First-principles data

[optB86b-vdW] 4-layer GaS with AbbA CaaC AbbA BaaB stacking, stacking written from the bottom layer up, anion sites capitalized (remark: not checked against measurements; this method probably binds layers somewhat too strongly): interlayer binding energy (per interface) = 19.23 meV/Å²
[rev-vdW-DF2] bilayer of SnSSe (Se-Sn-S from the bottom) on SnSSe (S-Sn-Se from the bottom) sliding from AbC AcB to AbC BaC stacking, stacking written from the bottom layer up, anion sites capitalized (remark: not checked against measurements; sensitive to the choice of valence shells): interlayer binding energy = 18.23 meV/Å², sliding barrier = 21.42 meV per unit cell, sliding barrier per area = 1.751 meV/Å², peak interlayer shear stress = 407 MPa
[optB86b-vdW] WS2 monolayer on a polar CuGaP2Se6 monolayer, cells: 2×2 on 1×1, strained to fit: polar layer, polar-layer dipole: away from WS2, contact side: Cu-free (remark: not checked against measurements; sensitive to the choice of valence shells): interlayer binding energy = 20.03 meV/Å², interlayer spacing between the facing atomic planes = 3.360 Å
[optB86b-vdW] 5-layer WS2 slab with layer sequence AbA, CaC, BcB, CbC, BaB, listed from the bottom, stacking written from the bottom layer up, anion sites capitalized (remark: not checked against measurements; this method probably binds layers somewhat too strongly): interlayer binding energy (per interface) = 25.17 meV/Å²
[rev-vdW-DF2] 5-layer MoSe2 with stacking order AbA-CaC-AbA-BcB-CaC, stacking written from the bottom layer up, anion sites capitalized (remark: not checked against measurements; sensitive to the choice of valence shells): interlayer binding energy (per interface) = 22.60 meV/Å²
[rev-vdW-DF2] 5-layer stack of InSe in AbbA BccB AbbA CaaC AbbA stacking, stacking written from the bottom layer up, anion sites capitalized (remark: not checked against measurements; sensitive to the choice of valence shells): interlayer binding energy (per interface) = 15.86 meV/Å²
[optB86b-vdW] a parallel bilayer of H-WTe2 on PtS2 sliding from AbC AbA to AbC BcB stacking, sites lettered from the bottom, anions in capitals, strained to a common lattice (remark: not checked against measurements; sensitive to the choice of valence shells): interlayer binding energy (in AbC BcB stacking) = 24.42 meV/Å², sliding barrier (out of AbC BcB stacking) = 28.04 meV per unit cell, sliding barrier per area (out of AbC BcB stacking) = 2.590 meV/Å², sliding barrier (out of AbC AbA stacking) = 14.40 meV per unit cell, peak interlayer shear stress (out of AbC BcB stacking) = 554 MPa
[optB86b-vdW] a 3-layer stack of WSe2 in AbA BcB CaC stacking, sites lettered from the bottom, anions in capitals (remark: not checked against measurements; sensitive to the choice of valence shells): interlayer binding energy (per interface) = 24.75 meV/Å²